First-principles data

| Formula | System | Functional | Remark | Dissociation energy at 0 K [eV] |
|---|---|---|---|---|
| the gas-phase dissociation Nb(NH2)2⁻ → Nb(NH2) + NH2⁻ | - | ωB97M-V//ωB97X-D3(BJ) | not checked against measurements | 3.80 |
| NH$_{2}$⁻ loss from IrCl(NH$_{2}$)⁻ to form IrCl in the gas phase | - | ωB97M-V//ωB97X-D3(BJ) | not checked against measurements | 4.97 |
| gas-phase dissociation Ag(CNMe)⁺ → Ag + CNMe⁺ | CNMe: methyl isocyanide | ωB97M-V//ωB97X-D3(BJ) | not checked against measurements | 6.43 |
| gas-phase dissociation NEtMe⁻ → NEt + CH3⁻ | parent molecule: ethylmethylaminyl radical | ωB97M-V//ωB97X-D3(BJ) | not checked against measurements | 3.66 |
| gas-phase dissociation InBr3(OMe2)⁺ → InBr2(OMe2)⁺ + Br | - | ωB97M-V//ωB97X-D3(BJ) | not checked against measurements | 0.70 |
| gas-phase dissociation TeH(tBu)⁻ (in loosely held pieces) → Te(tBu)⁻ + H | - | ωB97M-V//ωB97X-D3(BJ) | not checked against measurements | 1.18 |
| gas-phase fragmentation [Se(SiH$_{3}$)]⁺ → Se⁺ + SiH$_{3}$ | - | ωB97M-V//ωB97X-D3(BJ) | not checked against measurements | 3.81 |
| gas-phase dissociation Zr(allyl)Cl3⁻ → Zr(allyl)Cl2⁻ + Cl | - | ωB97M-V//ωB97X-D3(BJ) | not checked against measurements | 4.69 |
| gas-phase dissociation CrO2HEt⁻ (rearranged) → CrO2Et + H⁻ | - | ωB97M-V//ωB97X-D3(BJ) | not checked against measurements; unsure, as CCSD(T) disagrees; the double hybrid and the other functionals disagree | 4.14 |
| gas-phase dissociation Mo(MeCp)(NO)⁻ → Mo(MeCp)⁻ + NO | - | ωB97M-V//ωB97X-D3(BJ) | not checked against measurements | 3.54 |
| gas-phase dissociation Mo(MeCp)(CO)2(NO)⁻ → Mo(CO)2(NO)⁻ + MeCp | - | ωB97M-V//ωB97X-D3(BJ) | not checked against measurements | 4.33 |
| the gas-phase dissociation WCl(NH2)⁺ → WCl⁺ + NH2 | - | ωB97M-V//ωB97X-D3(BJ) | not checked against measurements | 4.82 |
| gas-phase dissociation Si(OMe)3(OAc)⁺ → Si(OMe)3⁺ + OAc | - | ωB97M-V//ωB97X-D3(BJ) | not checked against measurements | 2.15 |
| gas-phase dissociation MoCl4(NEtMe)⁺ → MoCl3(NEtMe)⁺ + Cl | - | ωB97M-V//ωB97X-D3(BJ) | not checked against measurements; the ion is at best metastable | 1.30 |
| gas-phase dissociation BuPO3H2⁻ → CH3CH2CH2CH2P(O)OH + OH⁻ | parent molecule: butylphosphonic acid | ωB97M-V//ωB97X-D3(BJ) | not checked against measurements; more diffuse functions might bind the anion more; the ion is at best metastable | 3.02 |
| the gas-phase dissociation CoH(CO)⁻ → Co(CO)⁻ + H | - | ωB97M-V//ωB97X-D3(BJ) | not checked against measurements; unsure, as CCSD(T) disagrees; the double hybrid and the other functionals disagree; spin-contaminated | 3.45 |
| gas-phase dissociation SiMe3(CH2Ph)⁺ → SiMe3 + CH2Ph⁺ | - | ωB97M-V//ωB97X-D3(BJ) | not checked against measurements | 2.79 |
| gas-phase dissociation SiMeI⁻ → SiMe + I⁻ | - | ωB97M-V//ωB97X-D3(BJ) | not checked against measurements | 1.24 |
| the gas-phase dissociation GeOF⁺ → GeF + O⁺ | - | ωB97M-V//ωB97X-D3(BJ) | not checked against measurements | 7.37 |
| gas-phase dissociation TaF5(NMe3)⁻ → TaF4(NMe3) + F⁻ | - | ωB97M-V//ωB97X-D3(BJ) | not checked against measurements | 3.41 |
| formation of the FeI⁻ product ion from gas-phase FeI(CO)⁻ by CO loss | - | ωB97M-V//ωB97X-D3(BJ) | not checked against measurements; spin-contaminated | 1.26 |
| the gas-phase dissociation nBuNH2⁺ → nBu⁺ (rearranged) + NH2 | parent molecule: butylamine | ωB97M-V//ωB97X-D3(BJ) | not checked against measurements | 2.01 |
| F⁺ elimination from C$_{6}$F$_{12}$O⁺ in vacuum to yield CF$_{3}$CFC(O)CF(CF$_{3}$)$_{2}$ | parent molecule: perfluoro(2-methyl-3-pentanone) | ωB97M-V//ωB97X-D3(BJ) | not checked against measurements | 10.90 |
| gas-phase dissociation AsH2(OEt)⁺ → AsH2 + OEt⁺ (rearranged) | - | ωB97M-V//ωB97X-D3(BJ) | not checked against measurements | 0.00 |
| gas-phase dissociation InMe2(NEt2)⁻ → InMe2 + NEt2⁻ | - | ωB97M-V//ωB97X-D3(BJ) | not checked against measurements | 2.32 |
| gas-phase dissociation CF3CF=CH2⁻ → CH2CFCF2⁻ + F | parent molecule: 2,3,3,3-tetrafluoropropene | ωB97M-V//ωB97X-D3(BJ) | not checked against measurements; the ion is at best metastable | 3.42 |
| gas-phase dissociation AlMe2(NCO)⁻ → AlMe(NCO)⁻ + CH3 | - | ωB97M-V//ωB97X-D3(BJ) | not checked against measurements | 2.33 |
| gas-phase dissociation Hf(SiMe3)Cl3⁺ → Hf(SiMe3)Cl2 + Cl⁺ | - | ωB97M-V//ωB97X-D3(BJ) | not checked against measurements | 10.54 |
| gas-phase dissociation SiF3(NHMe)⁺ → SiF2(NHMe) + F⁺ | - | ωB97M-V//ωB97X-D3(BJ) | not checked against measurements | 14.84 |
| gas-phase dissociation SiCl2(OMe2)⁺ → SiCl2⁺ + Me2O | - | ωB97M-V//ωB97X-D3(BJ) | not checked against measurements | 2.51 |
| the gas-phase dissociation GaH(PH3)⁻ → Ga(PH3) + H⁻ | - | ωB97M-V//ωB97X-D3(BJ) | not checked against measurements | 2.15 |
| I atom loss from the rearranged gas-phase SiClI$_{3}$⁺ ion to give SiClI$_{2}$⁺ | - | ωB97M-V//ωB97X-D3(BJ) | not checked against measurements | 0.93 |